Simulation summary

Calculations on an O atom (neighbours Ga at 1.83 Å (which has 4 O), Zn at 2.01 Å (4 O), Zn at 2.05 Å (5 O), Zn at 2.30 Å (5 O)) in amorphous InGaZnO4 (cooled at 3 K/ps) (defect-free, quenched sample 8, 1 eV broadening, energy scale calibrated to ZnO's measured peak) with r2SCAN with half a core hole (remark: not checked against measurements; a learned potential made the glass) yield an O K-edge absorption intensity at the top of peak 1 of 4 (as a cross section) of 1.09 Mb, an O K-edge absorption cross section at the 2nd of 4 peaks of 1.10 Mb, a maximum cross-section of the 3rd of 4 peaks in the O K-edge absorption spectrum of 0.86 Mb and an absolute height of the 4th of 4 oxygen K-edge XAS peaks of 0.80 Mb.